Calculated properties

## beta-Si3N4, V_N-C_N pair, charge +1, spin 1/2, on the N site with 3 Si at a mean 1.74 Å and the N site with 3 Si at a mean 1.74 Å, about C1 symmetry, nucleus: N with 3 Si at 1.73 to 1.74 Å, 2.89 Å from the atom with the most spin
PBEsol on HSE06 geometries results
remark: this charge is never the stable one
¹⁴N isotropic hyperfine coupling constant: 3.74 MHz
¹⁴N anisotropic hyperfine constant b (A∥ = a + 2b): 1.36 MHz
e²Qq/h (¹⁴N): -2.09 MHz
local spin population from Voronoi analysis: 0.025 electrons